Task: estimate the PET-MAD-S 1.6 (machine-learned potential) result for tetragonal Ti2Ir5Rh (space group I4/mmm, tetragonal).
Answer: formation energy -0.77 eV per atom

Q: What does DFT-PBEsol give for monoclinic Sc5Sb3PSe (space group Cm, monoclinic)?
A: The formation energy is -1.21 eV per atom.

Task: estimate the HSE06+D3(BJ) result for monoclinic Sb2SeTe2 (space group P2/m, monoclinic).
Answer: formation energy -0.16 eV per atom

Q: What does DFT (r2SCAN) give for Ba5Zn3Cd3 (space group P-6m2)?
A: The formation energy is -0.24 eV per atom.

Q: What does DFT-PBEsol give for tetragonal TiVO4 (space group I41md, tetragonal)?
A: The formation energy is -2.76 eV per atom.

Task: estimate the MS-PBEl result for hexagonal LaY2In6 (space group P6/mmm, hexagonal) (remark: doubtful: it includes the strain energy of another functional's geometry).
Answer: formation energy -0.55 eV per atom

Q: What does r2SCAN+rVV10 give for Hf2FePdSb2 (space group I-42d)?
A: The formation energy is -0.64 eV per atom.

Q: What does hybrid DFT (HSE06) give for orthorhombic TiCu2 (space group Cmcm, orthorhombic) (remark: doubtful: it includes the strain energy of another functional's geometry)?
A: The formation energy is -0.06 eV per atom.